{"compound": "F diffusion along the W Σ13(510)[001] symmetric tilt GB (bcc)", "method": "r2SCAN", "remark": "this method missed its lab check", "interstitial F E_m ∥ [001] [eV]": 0.72, "interstitial F E_m ∥ [1-50] [eV]": 3.71}